## trigonal C4Hf3Si2W3 (No. 156), W_{Hf}^{0} defect (site 2 of 3), 48 atoms/cell
HSE06 results
remark: doubtful: the cells may differ in a second way, such as a distortion that only some of them made, so their differences needn't come from the stated change
DOS near EF (about ±0.4 eV): 0.295 states/eV per atom

## cubic CaIr4Y (No. 216)
PBEsol results
DOS near EF (about ±0.4 eV): 0.791 states/eV per atom

## trigonal I2La2Sn (No. 164), two-dimensional (2D) nanosheet, 2 ML
rVV10 results
EA: 4.4 eV

## PdNiTe (Pnma), (010) surface, 9.4 Å film
HSE06 results
workfunction: 4.9 eV

## orthorhombic Br4CsLi2Rb (No. 44)
PBEsol+D3 results
compression modulus: 17 GPa

## orthorhombic GeO8Ti2Zr (No. 35), (010)-oriented surface, 9.9 Å thick film
HISS results
computed direct gap Eg,dir: 3.403 eV

## YCu2Ga2 (Fmmm)
PBEsol results
unit cell dimension a: 5.798 angstrom
unit-cell edge length b: 5.824 angstrom
lattice constant c: 9.818 angstrom
density ρ: 7.121 g/cm3
average distance from each atom to its closest neighbor: 2.547 angstrom
average distance d_avg from Ga to the 5 nearest atoms: 2.406 angstrom

## Ni4CuRhAl8 (Cmmm)
r2SCAN results
average distance d_avg from Rh to the 14 nearest atoms: 2.674 angstrom

## monoclinic BrF2HgRb (No. 11), (110)-oriented surface, 3.9 Å thick film
HISS results
EA: 3.2 eV

## tetragonal CoPdSi (No. 129), (100)-oriented surface, 10.5 Å thick film
r²SCAN+rVV10 results
computed electronic band gap: 0.0 eV

## Sr2In3Bi2 (C2/m), (110) surface, 9.5 Å film
LDA results
DOS near EF (about ±0.2 eV): 0.434 states/eV per atom

## cubic tripotassium bismuthide, V_{Bi}^{0} defect, supercell of 32 atoms, under potassium-rich conditions
HSE06 results
remark: doubtful: it includes the strain energy of another functional's geometry
formation energy: 1.1 eV

## tetragonal CuSe7Y8 (No. 139), P_{Se} defect (site 2 of 2), 1/14 substitution
r²SCAN+SOC results
DOS near EF (about ±0.4 eV): 0.418 states/eV per atom

## Sr2AuBiO6 (C2/m), Pb substituting for Sr, 1 in 10
optB88-vdW results
remark: doubtful: it includes the strain energy of another functional's geometry
substitutional energy: 4.4 eV

## La3ZnN, (11-20) film, about 11 Å thick (on the ordered crystal's own axes), with Lu for the outermost La
r2SCAN results
workfunction: 2.6 eV

## hexagonal Ag6CaLa2 (No. 191)
r²SCAN+SOC results
DOS near EF (about ±0.2 eV): 0.717 states/eV per atom

## cubic N4TiV3 (No. 221)
SevenNet-l3i5 (machine-learned potential) results
atomic volume: 9 Å3/atom

## clinopyroxene CaFeGe2O6
BLYP results
net spin moment: 0.4 μ_B/atom

## CaSnN2 (I-42d), neutral N vacancy, 32-atom cell, from the pure elements
MS0 results
remark: doubtful: it includes the strain energy of another functional's geometry
formation energy: 1.7 eV

## hexagonal Hf6PSi2 (No. 189), (10-10)-oriented surface, 12.4 Å thick film
HSE06 results
computed electronic band gap: 0.0 eV

## tetragonal CN4Ti8 (No. 115), Hf_{Ti} defect (site 4 of 4), 1/16 substitution
r²SCAN+SOC results
substitutional energy: 0.2 eV

## Pt2AuZn7 (P3m1)
r2SCAN results
ΔHf: -0.3 eV atom⁻¹

## tetragonal Hf3Si2 (No. 127), Cd_{Hf} defect (4-fold site), 16.7% Cd substitution
r²SCAN+rVV10 results
DOS near EF (about ±0.4 eV): 0.384 states/eV per atom

## trigonal Fe3B7O13Cl boracite, V_{B}^{0} defect (site 2 of 3), 48 atoms/cell
r2SCAN results
net μ_spin per cell: 27 Bohr magnetons
highest spin magnetic moment among all atomic sites: 3.699 Bohr magnetons